DFT results

Task: estimate the CAM-B3LYP result for SrAlGaS2Se2 (space group Ama2).
Answer: theoretical energy gap 6.9 eV

Task: estimate the ωB97X result for Si2O3 (space group P21/c).
Answer: theoretical energy gap 6.5 eV